Simulation summary

a-InGaZnO₄ cooled at a rate of 270 × 10¹² K/s, O atom (bonded to 1 In, 1 Ga and 1 Zn; 3.77 Å from the defect) at an O vacancy holding one H (charge -1; as H on metal; the missing O was bonded to 2 In and 1 Zn; nearest metals In at 1.9 Å, In at 2.0 Å, In at 2.6 Å, Ga at 3.2 Å and Ga at 3.3 Å) | r²SCAN (remark: not checked against measurements; a learned potential made the glass; metals trap two of the electrons, and in HSE06 such forms are almost never as stable as charge +1; includes a lasting rearrangement of the glass; without the cell's charged background, about 0.2 eV higher per unit of positive charge; with the core hole its sign may differ) | ΔEB(O 1s, initial state) with respect to the pristine-film O average: -0.16 eV | defect-induced initial-state shift in the O 1s binding energy of the same atom: 0.22 eV